gas-phase ion-pair formation e⁻ + NiCl2(NHMe2) → NiCl(NHMe2)⁺ + Cl⁻ + e⁻
functional: B2GP-PLYP-D3(BJ)//ωB97X-D3(BJ)
remark: not checked against measurements
reaction threshold energy from thermochemistry at 0 K: 7.38 eV

gas-phase ion-pair formation e⁻ + In(vinyl) → In⁺ + C2H3⁻ + e⁻
functional: r²SCAN-D4//ωB97X-D3(BJ)
remark: not checked against measurements
reaction threshold energy from thermochemistry at 0 K: 7.83 eV

gas-phase dissociative electron attachment e⁻ + ZrCl2(NMe2) → ZrCl2⁻ + NMe2
functional: CCSD(T)//ωB97X-D3(BJ)
remark: not checked against measurements
reaction threshold energy from thermochemistry at 0 K: 2.68 eV

electron-impact ion-pair formation from gas-phase WOBr2 giving WBr2⁺ and O⁻
functional: r²SCAN-D4//ωB97X-D3(BJ)
remark: not checked against measurements; a ground state's spin is unsure
reaction threshold energy from thermochemistry at 0 K: 14.09 eV

gas-phase dissociative ionization e⁻ + IrCp(CO)(py) → IrCp(py)⁺ (rearranged) + CO + 2 e⁻, py: pyridine
functional: ωB97M-V//ωB97X-D3(BJ)
remark: not checked against measurements; far from the other functionals
reaction threshold energy from thermochemistry at 0 K: 7.71 eV

gas-phase dissociative ionization e⁻ + GaMe2(Me-amd) → GaMe2⁺ + Me-amd + 2 e⁻, Me-amd: N,N'-dimethylacetamidinato
functional: r²SCAN-D4//ωB97X-D3(BJ)
remark: not checked against measurements
reaction threshold energy from thermochemistry at 0 K: 9.96 eV

gas-phase dissociative ionization e⁻ + GaBr3(OMe2) → GaBr2(OMe2)⁺ + Br + 2 e⁻
functional: PBE0-D3(BJ)//ωB97X-D3(BJ)
remark: not checked against measurements
reaction threshold energy from thermochemistry at 0 K: 10.22 eV

process e⁻ + Fe(CO)$_{3}$(NH$_{3}$) → Fe(CO)$_{3}$⁻ + NH$_{3}$ (DEA, gas phase)
functional: B2GP-PLYP-D3(BJ)//ωB97X-D3(BJ)
remark: not checked against measurements; spin-contaminated; a ground state's spin is unsure
reaction threshold energy from thermochemistry at 0 K: -0.63 eV

gas-phase reaction e + Mo(CO)4(OH2) → H2O⁺ + Mo(CO)4 + 2e
functional: PBE0-D3(BJ)//ωB97X-D3(BJ)
remark: not checked against measurements
reaction threshold energy from thermochemistry at 0 K: 13.31 eV

dissociative electron capture by In(CF$_{3}$)$_{2}$ in the gas phase giving In(CF$_{3}$) + CF$_{3}$⁻
functional: ωB97M-V//ωB97X-D3(BJ)
remark: not checked against measurements
reaction threshold energy from thermochemistry at 0 K: -0.91 eV

gas-phase dissociative electron attachment e⁻ + AlCl2(dmp) → AlCl(dmp) + Cl⁻, dmp: 3-dimethylaminopropyl
functional: B2GP-PLYP-D3(BJ)//ωB97X-D3(BJ)
remark: not checked against measurements
reaction threshold energy from thermochemistry at 0 K: 1.90 eV

gas-phase dissociative electron attachment e⁻ + MoO2(acac)2 → MoO(acac)2 + O⁻, acac: acetylacetonato
functional: ωB97M-V//ωB97X-D3(BJ)
remark: not checked against measurements; far from the other functionals
reaction threshold energy from thermochemistry at 0 K: 3.52 eV